orthorhombic Ga$_{2}$AlN$_{3}$ (Imm2), (010) surface plane, 9.5 Å thick film | MACE-MPA-0 (machine-learned potential) | surface energy: 1.6 J/m²
RbBSe3 (P21/c), (010) surface, 12.3 Å film | DFT (PBE) (remark: doubtful: it includes the strain energy of another functional's geometry) | surface energy: 0.1 J/m²
monoclinic Cd$_{2}$ZnS$_{3}$ (C2), (100) surface plane, 6.0 Å thick film | DFT (r2SCAN) | surface energy: 0.5 J/m²
wurtzite boron nitride, (10$\bar{1}$0) surface plane, 11.1 Å thick film | non-SCC DFTB+LJ (tight binding) | surface energy: 1.2 J/m²
monoclinic Co$_{2}$GeSi (P2$_{1}$), (001) surface plane, 13.4 Å thick film | DFT (PBE) (remark: doubtful: it includes the strain energy of another functional's geometry) | surface energy: 1.8 J/m²
In2NP (P3m1), (11-20) surface, 9.7 Å film | PW91 | surface energy: 0.4 J/m²
monoclinic Pt$_{6}$STe$_{5}$ (Cm), (010) surface plane, 5.8 Å thick film | DFT (PBEsol) | surface energy: 1.1 J/m²
tetragonal PdAuCu$_{2}$Sn$_{2}$ (I4mm), (100) surface plane, 6.0 Å thick film | DFT (PBE) | surface energy: 0.8 J/m²
MgSiN2 (R-3m), (11-20) surface, 5.7 Å film | DFT (PBEsol) | surface energy: 2.0 J/m²
layered hexagonal AlN (P63/mmc), (11-20) surface, 5.0 Å film | PET-MAD-S 1.6 (machine-learned potential) | surface energy: 2.3 J/m²
FeCoNi (P3m1), (11-20) surface, 6.2 Å film | DFT (PBEsol) | surface energy: 2.7 J/m²
rhombohedral ScVC$_{2}$ (R$\bar{3}$m), (11$\bar{2}$0) surface plane, 9.2 Å thick film | RPBE (remark: doubtful: it includes the strain energy of another functional's geometry) | surface energy: 2.1 J/m²
MgCuAl2 (Cmcm), (001) surface, 7.1 Å film | DFT-LDA (remark: doubtful: it includes the strain energy of another functional's geometry) | surface energy: 1.7 J/m²
tetragonal LiCaMg$_{2}$ (P4/mmm), (110) surface plane, 5.1 Å thick film | PET-MAD-S 1.6 (machine-learned potential) | surface energy: 0.5 J/m²
orthorhombic AlBN$_{2}$ (Pmc2$_{1}$), (010) surface plane, 10.0 Å thick film | DFT-LDA (remark: doubtful: it includes the strain energy of another functional's geometry) | surface energy: 3.1 J/m²
orthorhombic Nb$_{2}$WMo (Cmmm), (010) surface plane, 6.8 Å thick film | DFT (r2SCAN) (remark: doubtful: it includes the strain energy of another functional's geometry) | surface energy: 2.8 J/m²
monoclinic Ni$_{2}$Cu$_{3}$ (C2/m), (001) surface plane, 10.6 Å thick film | DFT (PBEsol) | surface energy: 2.6 J/m²
trigonal TaMoN$_{2}$ (P$\bar{3}$m1), (10$\bar{1}$0) surface plane, 7.4 Å thick film | DFT (PBE) (remark: doubtful: it includes the strain energy of another functional's geometry) | surface energy: 2.0 J/m²
MgNi4S6 (R-3), (0001) surface, 10.7 Å film | DFT-LDA (remark: doubtful: it includes the strain energy of another functional's geometry) | surface energy: 1.2 J/m²
tetragonal SnGeSeTe (P4mm), (110) surface plane, 11.8 Å thick film | PET-OMat-S (machine-learned potential) | surface energy: 0.1 J/m²
face-centered cubic tin, (110) surface plane, 3.4 Å thick film | PET-OMat-S (machine-learned potential) | surface energy: 0.4 J/m²; vs measured: Sn (I41/amd): mean surface energy 0.685 J/m² (in Sn vapour, wire stretching)
half-Heusler LuPtBi, (110) surface plane, 7.1 Å thick film | DFT (PBE) | surface energy: 1.0 J/m²
IrCoGeSi (P21), (100) surface, 18.4 Å film | DFT (PBEsol) | surface energy: 1.9 J/m²
Cd2HgS2Te (P3m1), (11-20) surface, 6.4 Å film | DFT (PBE) (remark: doubtful: it includes the strain energy of another functional's geometry) | surface energy: 0.2 J/m²